formula & space group & system & functional & result \\
\hline
B2 HfCo & Pm$\bar{3}$m & partner: MgO(001), face: (0 0 1) & r2SCAN+rVV10 & r2SCAN+rVV10 work of adhesion to MgO(001) 2.35 J/m² \\
Re1 W9 & R$\bar{3}$m & - & r2SCAN+rVV10 & r2SCAN+rVV10 work of adhesion to MgO(001) 1.44 J/m²; interfacial energy with MgO(001) (r2SCAN+rVV10) 3.69 J/m²; adhesion-to-cohesion ratio for contact with MgO(001) at the r²SCAN-rVV10 level 0.19 \\